Task: estimate the rigid-ion Morse (force field) result for orthorhombic ordered Ge0.5Si0.5O2 (No. 65) ([001], [100] shear strain component = +4.5%).
Answer: E_strained − E_unstrained 12.05 meV atom⁻¹ and shear stress σs 9.688 GPa

Q: What does PET-OMAD-S (machine-learned potential) give for trigonal Zn2SiO4 (No. 164) (remark: without LO-TO splitting)?
A: The top zone-centre optical mode is 913 cm-1.

Q: What does PET-OMAD-S (machine-learned potential) give for rhombohedral ordered ScSb0.5As0.5 (No. 166)?
A: The average volume per atom is 22.0 Å³/atom.

Q: What does PET-MAD-S 1.6 (machine-learned potential) give for monoclinic CaSn2Ge2 (No. 12) (remark: doubtful: it relaxed to a cell whose proportions differ from the given one's by over 8%)?
A: The average volume per atom is 26.4 Å³/atom.